Calculated properties

We ran r2SCAN+rVV10 on CrFCl2 (Immm) (+2% biaxial strain in the (001) plane, other dimensions held) and found that its mean distance to the nearest neighbour is 2.153 Å, its shortest distance from Cr to its first shell of neighbours is 1.955 Å and its longest distance from Cr to its first shell of neighbours is 1.955 Å.
When Hf4InGa (Cmmm, orthorhombic) (+2.4% axial strain along [010] at fixed cross-section) is calculated with r2SCAN meta-GGA, the mean distance to the nearest neighbour is 2.999 Å, the shortest distance from In to its first shell of neighbours is 2.999 Å and the longest distance from In to its first shell of neighbours is 3.002 Å.
We ran r2SCAN meta-GGA on Ta5Al2C3 (R-3m) (on the lattice of Ta5Ga2C3) and found that its mean distance to the nearest neighbour is 2.312 Å and its mean distance from the Al site to its 12 nearest neighbours is 2.960 Å.
We ran r2SCAN meta-GGA on post-perovskite CaPtO3 (under +0.75% shear between [100] and [010]) and found that its mean distance to the nearest neighbour is 2.085 Å, its shortest distance from O to its first shell of neighbours is 2.019 Å and its longest distance from O to its first shell of neighbours is 2.056 Å.
When CaVCrB6 (Imm2, orthorhombic) (ε_biax = +1.6% in the (001) plane, all other strains zero) is calculated with r2SCAN meta-GGA, the mean distance to the nearest neighbour is 1.977 Å, the shortest distance from V to its first shell of neighbours is 2.180 Å and the longest distance from V to its first shell of neighbours is 2.258 Å.
When Y2Ni2Zn (Immm, orthorhombic) (under +0.75% shear between [100] and [010]) is calculated with r2SCAN meta-GGA, the mean distance to the nearest neighbour is 2.615 Å, the shortest distance from Y to its first shell of neighbours is 2.806 Å and the longest distance from Y to its first shell of neighbours is 3.501 Å.
We ran r2SCAN meta-GGA on NbCo2Al (Fm-3m) (on the lattice of NbIr2Al) and found that its mean distance to the nearest neighbour is 2.707 Å and its mean distance from the Co site to its 8 nearest neighbours is 2.707 Å.
When Y3AgPd2Si2Ge (Amm2, orthorhombic) (+3% axial strain along [100] at fixed cross-section) is calculated with r2SCAN meta-GGA, the mean distance to the nearest neighbour is 2.728 Å, the shortest distance from Ag to its first shell of neighbours is 2.749 Å and the longest distance from Ag to its first shell of neighbours is 3.304 Å.
We ran r2SCAN meta-GGA on Lu3O4I (P4/mmm, tetragonal) (in the Lu3O4At lattice) and found that its mean distance to the nearest neighbour is 2.353 Å and its mean distance from the I site to its 20 nearest neighbours is 3.763 Å.
When Ni3GeSi2 (Pmm2, orthorhombic) (under +6.75% shear between [001] and [100]) is calculated with r2SCAN meta-GGA, the mean distance to the nearest neighbour is 2.324 Å, the shortest distance from Ni to its first shell of neighbours is 2.287 Å and the longest distance from Ni to its first shell of neighbours is 2.792 Å.
We ran DFT (PBEsol) on TaW2Al (Fm-3m, cubic) (in the TaW2Cu lattice) and found that its mean distance to the nearest neighbour is 2.706 Å and its mean distance from the Al site to its 8 nearest neighbours is 2.706 Å.
We ran r2SCAN meta-GGA on Cu2SO3 (P2_1/c, monoclinic) (ε_biax = +1.6% in the (010) plane, all other strains zero) and found that its mean distance to the nearest neighbour is 1.711 Å, its shortest distance from S to its first shell of neighbours is 1.522 Å and its longest distance from S to its first shell of neighbours is 1.536 Å.
When Sr3Bi2O8 (R-3m) (on the lattice of Sr3V2O8) is calculated with HSE06 hybrid DFT, the mean distance to the nearest neighbour is 2.018 Å and the mean distance from the Bi site to its 4 nearest neighbours is 1.924 Å.
We ran DFT (PBEsol) on a sheet of AmOCl and found that its mean distance to the nearest neighbour is 2.529 Å, its height between the outermost atoms is 5.335 Å, its lattice constant a is 3.800 Å and its mean distance from the Cl site to its 13 nearest neighbours is 3.413 Å.
We ran r2SCAN meta-GGA on ZrPt5Ag2 (I4/mmm) (on the lattice of ZrPt5Cu2) and found that its mean distance to the nearest neighbour is 2.716 Å and its mean distance from the Ag site to its 12 nearest neighbours is 2.769 Å.
When Ir8Ni (I4/mmm, tetragonal) (ε_biax = +2% in the (110) plane, all other strains zero) is calculated with r2SCAN meta-GGA, the mean distance to the nearest neighbour is 2.718 Å, the shortest distance from Ir to its first shell of neighbours is 2.715 Å and the longest distance from Ir to its first shell of neighbours is 2.773 Å.